Relaxed structures from a DFT study of Cl on N's site beside Cl on N's site in free-standing monolayer h-BN

They can include metastable forms and reference structures, such as a clean host or a free molecule. Learned potentials proposed many of the starting structures, and made any amorphous part.

A slab (B81Cl2N79, charge -1, net moment 1 μB), relaxed in rev-vdW-DF2:
162
Lattice="22.5838 0 0 -11.2919 19.5581 0 0 0 16" pbc="T T F"
Cl -0.725 2.594 5.765
B -1.624 2.879 7.337
B 19.995 4.27 7.674
N -2.541 5.732 7.718
N 20.092 1.67 7.802
B 18.806 6.485 7.823
N -3.777 7.943 7.829
B -2.51 8.645 7.836
N -5.022 10.13 7.846
N -2.506 10.106 7.848
B -3.756 10.838 7.845
B 20.175 0.222 7.913
N 17.521 5.816 7.934
B -1.275 6.424 7.879
N -1.268 7.901 7.867
N 16.285 7.981 7.897
B -0.018 8.626 7.941
B 15.035 8.705 7.916
B 17.559 8.677 7.856
N -0.002 10.094 7.936
N 12.527 10.162 7.949
N 15.041 10.153 7.888
B -1.249 10.827 7.892
B 13.788 10.882 7.91
B 16.309 10.86 7.861
N -6.269 12.309 7.857
N -3.751 12.292 7.854
N -1.241 12.285 7.902
N 13.794 12.332 7.899
B -7.523 13.04 7.876
B -5.004 13.02 7.856
B -2.492 13.012 7.881
B 0.014 13.014 7.943
B 12.542 13.069 7.928
N -7.514 14.486 7.881
N -4.996 14.468 7.867
N -2.486 14.465 7.895
N 12.55 14.52 7.929
B -8.767 15.224 7.91
B -6.249 15.194 7.88
B -3.739 15.19 7.889
B -1.231 15.193 7.933
N -6.237 16.637 7.903
N -3.733 16.639 7.913
N -8.754 16.665 7.929
B -7.488 17.363 7.93
B -4.986 17.364 7.923
B -2.482 17.369 7.948
N 5.037 1.42 8.029
N 7.537 1.434 8.023
N 10.039 1.443 8.046
B 6.275 2.154 8.041
B 8.781 2.166 8.044
B 18.784 2.235 8.019
N 18.727 3.67 8.023
N 15.019 5.815 8.035
B 11.262 6.532 8.042
B 13.771 6.536 8.018
B 16.279 6.536 7.957
N 1.223 7.886 8.013
N 11.265 7.984 8.014
N 13.774 7.986 7.965
B 2.472 8.63 8.047
B 10.01 8.708 8.028
B 12.522 8.711 7.975
N 2.498 10.099 8.021
N 10.019 10.163 8.011
B 1.249 10.827 7.978
B 3.75 10.845 8.039
B 8.766 10.891 8.028
B 11.275 10.893 7.973
N 1.265 12.289 7.975
N 3.772 12.308 8.025
N 6.28 12.335 8.039
N 8.781 12.35 8.014
N 11.283 12.347 7.961
B 2.518 13.028 8.002
B 5.027 13.057 8.03
B 7.534 13.087 8.023
B 10.035 13.087 7.984
N 0.022 14.469 7.954
N 2.531 14.484 8.007
N 5.047 14.516 8.026
N 7.558 14.55 8.012
N 10.049 14.546 7.978
B 1.276 15.204 7.99
B 3.787 15.227 8.025
B 6.304 15.273 8.021
B 8.814 15.309 7.992
B 11.302 15.275 7.958
N -1.229 16.645 7.955
N 1.279 16.656 8.01
N 3.794 16.679 8.04
N 6.324 16.731 8.025
N 11.315 16.732 7.97
N 8.844 16.779 7.984
B -10.002 17.419 7.968
B 0.023 17.377 7.997
B 2.534 17.392 8.043
B 5.053 17.424 8.048
B 7.588 17.503 8.003
B 10.105 17.552 7.979
N -7.466 18.799 7.968
N -4.98 18.811 7.96
N -2.484 18.819 7.981
N 0.017 18.827 8.027
N -9.974 18.852 8.018
N 7.609 18.961 7.995
N 10.164 19.051 7.98
B -8.705 19.52 8.018
B -6.231 19.536 7.984
B -3.738 19.544 7.988
B -1.238 19.551 8.018
B 12.56 0.002 8.068
B 15.074 0.018 8.107
B 17.603 0.056 8.072
B 0.187 0.218 8.051
N 2.538 1.386 8.073
N 12.54 1.452 8.093
N 15.044 1.465 8.149
N 17.549 1.49 8.14
B 1.18 1.925 8.147
B 3.763 2.129 8.072
B 11.286 2.175 8.074
B 13.789 2.184 8.125
N 3.727 3.566 8.112
N 6.252 3.602 8.074
N 8.764 3.617 8.063
N 11.269 3.626 8.079
N 13.768 3.635 8.116
N 16.259 3.648 8.15
B 4.975 4.307 8.105
B 7.501 4.335 8.075
B 10.013 4.349 8.068
B 12.519 4.358 8.084
B 15.017 4.366 8.106
B 17.503 4.381 8.061
N -0.064 5.666 8.088
N 4.979 5.757 8.127
N 7.498 5.787 8.086
N 10.009 5.801 8.061
N 12.515 5.809 8.052
B 1.182 6.405 8.088
B 3.696 6.443 8.135
B 6.231 6.497 8.106
B 8.75 6.521 8.069
N 3.727 7.912 8.103
N 6.244 7.953 8.1
N 8.756 7.975 8.06
B 4.98 8.661 8.093
B 7.497 8.694 8.074
N 5.004 10.125 8.068
N 7.512 10.151 8.058
B 6.258 10.873 8.057
N 2.527 18.841 8.077
N 5.049 18.868 8.082
B 16.293 2.201 8.162
N 1.162 3.405 8.24
B 2.409 4.205 8.168
N 2.444 5.685 8.163
B -0.096 4.185 8.482
Cl -0.78 3.946 10.235

A slab (B81Cl2N79, charge -2), relaxed in r2SCAN+rVV10:
162
Lattice="22.4948 0 0 -11.2474 19.4811 0 0 0 16" pbc="T T F"
N 16.168 3.631 6.546
N 18.61 3.658 6.539
B 17.406 4.365 6.527
B 14.943 4.349 6.613
N 14.943 5.799 6.629
N 17.43 5.808 6.59
B 16.2 6.52 6.645
N 14.986 1.458 6.736
B 13.738 2.174 6.73
B 16.237 2.189 6.668
N 13.702 3.62 6.684
B 12.464 4.342 6.746
B 13.707 6.517 6.726
N 16.209 7.961 6.739
N -4.947 18.728 6.746
B 12.517 -0.001 6.834
N 5.033 1.408 6.8
N 7.518 1.423 6.8
N 10.005 1.434 6.807
N 12.493 1.443 6.784
N 17.486 1.49 6.758
B 6.258 2.138 6.834
B 8.752 2.154 6.822
B 11.245 2.164 6.794
B 18.741 2.241 6.795
N 11.223 3.612 6.792
B 9.975 4.333 6.845
N 12.457 5.791 6.764
B 18.704 6.481 6.753
N -3.778 7.928 6.827
N 13.71 7.963 6.791
B 14.967 8.68 6.798
B 17.477 8.654 6.809
N -6.2 16.563 6.794
N -3.708 16.565 6.806
B -7.453 17.289 6.813
B -4.959 17.288 6.775
B -2.465 17.293 6.821
N -7.418 18.713 6.756
N -2.465 18.737 6.797
N 0.023 18.748 6.843
B -6.2 19.448 6.757
B -3.716 19.459 6.777
B -1.226 19.468 6.815
B 15.023 0.02 6.852
B 17.548 0.071 6.937
N 2.554 1.369 6.9
B 3.76 2.107 6.895
N 6.241 3.584 6.909
N 8.735 3.602 6.858
B 7.477 4.316 6.915
B 19.828 4.291 6.916
N -2.577 5.74 6.881
N 9.968 5.781 6.883
B 11.214 6.512 6.85
N 11.215 7.959 6.901
B 12.467 8.686 6.878
N -5.008 10.097 6.871
N 12.473 10.131 6.938
N 14.976 10.121 6.866
B -3.742 10.791 6.922
B 16.24 10.824 6.88
B 13.73 10.85 6.922
N -3.733 12.238 6.92
N -6.243 12.263 6.9
B -7.493 12.995 6.922
B -4.981 12.966 6.894
B -2.479 12.953 6.941
N -7.479 14.429 6.903
N -4.969 14.405 6.861
N -2.469 14.399 6.901
B -6.22 15.131 6.851
B -3.718 15.123 6.854
B -1.221 15.126 6.917
B -8.729 15.173 6.949
N -8.707 16.597 6.906
N -1.216 16.571 6.871
N 1.279 16.585 6.943
B 0.03 17.303 6.886
B 2.53 17.323 6.949
N 2.521 18.765 6.877
N 5.032 18.801 6.94
B -8.664 19.424 6.878
N 3.74 3.544 7.002
B 4.97 4.283 6.995
N 7.472 5.764 6.976
B 8.716 6.498 6.957
N 8.72 7.947 7.008
B -2.507 8.598 6.958
B 9.968 8.682 6.983
N -2.498 10.057 6.973
N 9.977 10.131 7.034
B -1.246 10.771 7.028
B 11.228 10.863 7.012
N -1.234 12.226 6.999
N 13.739 12.29 6.957
B 0.016 12.954 7.024
B 12.492 13.034 7.02
N 0.026 14.404 6.979
N 12.504 14.473 7.037
B 1.275 15.139 6.996
N 3.782 16.615 7.021
B -9.95 17.37 7.034
B 5.04 17.365 7.03
N -9.898 18.772 7.027
N 20.042 1.737 7.111
B 1.198 1.876 7.119
B 2.435 4.175 7.121
N 4.967 5.73 7.072
B -1.293 6.361 7.075
B 3.687 6.408 7.145
B 6.21 6.47 7.052
N -1.273 7.847 7.062
N 6.221 7.922 7.102
B -0.027 8.569 7.124
B 7.468 8.664 7.078
N -0.006 10.038 7.098
N 7.482 10.116 7.118
B 1.241 10.772 7.123
B 8.731 10.86 7.098
N 1.26 12.23 7.087
N 8.747 12.311 7.134
N 11.238 12.309 7.057
B 2.509 12.972 7.103
B 9.997 13.056 7.117
N 2.523 14.423 7.061
N 5.027 14.463 7.132
N 10.012 14.503 7.149
B 3.775 15.17 7.075
B 6.284 15.228 7.143
B 11.262 15.245 7.117
N 6.301 16.678 7.109
N 11.28 16.682 7.147
B 7.569 17.465 7.13
N 7.584 18.915 7.079
B 20.133 0.278 7.158
N 1.211 3.378 7.173
N -0.071 5.574 7.205
N 2.445 5.649 7.175
B 1.167 6.337 7.2
N 1.21 7.828 7.182
N 3.714 7.873 7.174
B 2.454 8.578 7.182
B 4.96 8.624 7.153
N 2.485 10.047 7.168
N 4.984 10.083 7.171
B 3.732 10.796 7.169
B 6.233 10.835 7.157
N 3.756 12.255 7.151
N 6.255 12.291 7.169
B 5.007 13.01 7.156
B 7.507 13.049 7.162
N 7.529 14.504 7.17
B 8.784 15.276 7.171
N 8.811 16.732 7.177
B 10.075 17.533 7.191
N 10.12 18.994 7.215
B -0.084 4.012 7.276
B 0.246 0.261 7.426
B -1.59 3.166 7.469
Cl -1.894 3.515 9.407
Cl 0.446 0.433 9.473

A slab (B81Cl2N79, charge -2), relaxed in rev-vdW-DF2:
162
Lattice="22.5838 0 0 -11.2919 19.5581 0 0 0 16" pbc="T T F"
N 16.233 3.644 6.532
N 18.685 3.673 6.537
B 17.475 4.382 6.515
B 15.002 4.366 6.594
N 15.002 5.822 6.607
N 17.5 5.831 6.576
B 16.264 6.545 6.625
N 15.045 1.463 6.726
B 13.792 2.182 6.715
B 16.302 2.197 6.657
N 13.756 3.634 6.665
B 12.513 4.359 6.727
N 12.505 5.814 6.744
B 13.76 6.543 6.704
B 18.778 6.506 6.742
N 16.273 7.993 6.717
N -4.967 18.803 6.736
B 12.566 -0.002 6.823
B 15.083 0.02 6.848
N 5.051 1.414 6.802
N 7.547 1.429 6.793
N 10.044 1.439 6.795
N 12.542 1.449 6.769
N 17.556 1.496 6.754
B 6.282 2.147 6.834
B 8.786 2.163 6.813
B 11.289 2.173 6.78
B 18.815 2.249 6.791
N 11.266 3.626 6.777
B 10.013 4.35 6.834
B 11.257 6.538 6.836
N -3.792 7.959 6.814
N 13.763 7.995 6.768
B 15.026 8.714 6.774
B 17.547 8.688 6.79
N 15.035 10.161 6.842
N -4.989 14.462 6.842
B -6.245 15.191 6.833
B -3.733 15.183 6.838
N -6.225 16.628 6.778
N -3.723 16.63 6.791
B -7.483 17.357 6.803
B -4.979 17.356 6.761
B -2.475 17.361 6.808
N -7.448 18.788 6.752
N -2.475 18.811 6.784
N 0.023 18.822 6.832
B -6.225 19.526 6.751
B -3.731 19.537 6.766
B -1.232 19.545 6.802
B 17.618 0.071 6.939
N 2.562 1.375 6.908
B 3.773 2.116 6.902
N 6.264 3.598 6.914
N 8.769 3.616 6.851
B 7.506 4.333 6.916
B 19.909 4.306 6.911
N -2.587 5.761 6.876
N 10.006 5.804 6.874
N 11.258 7.991 6.888
B 12.515 8.721 6.86
N -5.027 10.137 6.851
N 12.522 10.171 6.921
B -3.757 10.833 6.907
B 13.783 10.893 6.901
B 16.304 10.866 6.857
N -6.269 12.312 6.878
N -3.748 12.286 6.904
N 13.793 12.339 6.938
B -7.524 13.046 6.901
B -5.001 13.017 6.875
B -2.489 13.004 6.931
N -7.509 14.486 6.884
N -2.479 14.456 6.889
B -8.764 15.233 6.937
B -1.226 15.185 6.909
N -1.221 16.636 6.861
N -8.743 16.663 6.898
N 1.284 16.651 6.943
B 0.03 17.371 6.878
N 2.531 18.839 6.872
N 5.052 18.876 6.944
B -8.699 19.501 6.881
N 3.753 3.558 7.015
B 4.989 4.299 7.007
N 7.5 5.787 6.982
B 8.75 6.524 6.957
N 8.754 7.979 7.013
B -2.517 8.632 6.951
B 10.007 8.717 6.98
N -2.508 10.096 6.964
N 10.016 10.171 7.035
B -1.251 10.814 7.027
B 11.272 10.907 7.005
N -1.239 12.274 6.997
B 0.015 13.005 7.028
B 12.541 13.086 7.008
N 0.026 14.461 6.98
N 12.552 14.531 7.028
B 1.28 15.199 7.001
N 3.797 16.681 7.031
B -9.989 17.439 7.035
B 2.54 17.392 6.951
B 5.06 17.434 7.04
N -9.937 18.847 7.038
N 20.122 1.747 7.111
B 1.201 1.881 7.13
B 2.442 4.191 7.135
N 4.986 5.752 7.088
B -1.298 6.386 7.074
B 6.234 6.495 7.065
N -1.278 7.877 7.06
N 6.245 7.953 7.119
B -0.027 8.603 7.13
B 7.497 8.698 7.092
N -0.007 10.077 7.104
N 7.512 10.156 7.134
B 1.245 10.814 7.135
B 8.766 10.903 7.109
N 1.264 12.279 7.099
N 8.781 12.36 7.146
N 11.282 12.358 7.053
B 2.518 13.023 7.119
B 10.036 13.108 7.122
N 2.533 14.481 7.075
B 3.79 15.231 7.09
B 11.306 15.306 7.118
N 6.326 16.745 7.124
B 7.599 17.535 7.143
N 7.615 18.991 7.087
B 20.213 0.28 7.165
N 1.212 3.39 7.185
N -0.072 5.595 7.209
N 2.453 5.671 7.191
B 1.17 6.362 7.211
B 3.701 6.433 7.163
N 1.213 7.859 7.194
N 3.727 7.904 7.193
B 2.463 8.612 7.198
B 4.979 8.658 7.173
N 2.493 10.086 7.185
N 5.003 10.123 7.191
B 3.746 10.839 7.188
B 6.257 10.878 7.176
N 3.771 12.304 7.171
N 6.279 12.34 7.189
B 5.026 13.062 7.176
B 7.536 13.101 7.18
N 5.047 14.521 7.152
N 7.558 14.562 7.188
N 10.051 14.561 7.157
B 6.308 15.289 7.161
B 8.819 15.337 7.185
N 11.324 16.748 7.15
N 8.846 16.8 7.189
B 10.115 17.603 7.201
N 10.162 19.071 7.226
B -0.088 4.029 7.281
B 0.248 0.263 7.439
B -1.597 3.177 7.464
Cl -1.908 3.523 9.408
Cl 0.45 0.428 9.485
